First-principles data

GGA-PBE run on hexagonal samarium iridium boride SmIr2B [P6222, #180] finished: formation energy = -0.6 eV/atom
HSE run on tetragonal CaCe(AsO4)2 [I-4m2, #119] finished: calculated minimum vertical gap between the valence and conduction bands = 3.32 eV
r²SCAN run on monoclinic lithium nickel manganese oxide LiNiMn2O6 [C2/m, #12] finished: average volume per atom = 10 Å3/atom
r²SCAN run on Ti2Al [Cmmm] finished: magnetic moment = 0.5 μB/atom
HSE run on cubic sodium oxide Na2O [Fm-3m, #225] finished: calculated bandgap = 3.5 eV
GGA-PBE run on hexagonal GdRhIn intermetallic [P-62m, #189] finished: calculated bandgap = 0.0 eV
r2SCAN+D4 run on triclinic (POCl3)2(Cl2) [P-1, #2] finished: calculated minimum vertical gap between the valence and conduction bands = 3.67 eV
r²SCAN run on B19 TiNi [Pmma], no spin finished: formation energy = -0.4 eV/atom [lab value: TiNi (phase not stated): formation enthalpy = -66.53 kJ/mol (298 K)]
rev-vdW-DF2 run on LiBa2Pt3 [R-3m] finished: calculated bandgap = 0.0 eV
r2SCAN+rVV10 run on rhombohedral cesium bismuth sulfide CsBiS2 [R-3m, #166] finished: shear modulus = 24 GPa, Young's modulus of elasticity = 60 GPa
r2SCAN+U run on monoclinic FeH2B2O5 [Cm, #8] finished: formation energy = -2.0 eV/atom
r²SCAN run on yellow-phase RbPbI3 finished: ρ = 5.05 g/cm³, energy relative to competing phases = -12 meV atom⁻¹, E_coh per atom = 2.64 eV/atom
r2SCANh run on tetragonal magnesium sulfide MgS [P42/mnm, #136] finished: magnetic moment = 0.0 μB/atom
GGA-PBE run on monoclinic KSmP2S6 [P21, #4] (remark: 4f moments left out) finished: magnetic moment = 0.0 μB/atom
a learned potential, Reuss's bound at 300 K, on a structure that the potential relaxed and DFT didn't run on GdMgAg2 [Fm-3m] finished: K_R (300 K, MLIP) = 66.2 GPa
r2SCAN+D4 run on orthorhombic SeOBr2 [Pmn21, #31] finished: average volume per atom = 28 Å3/atom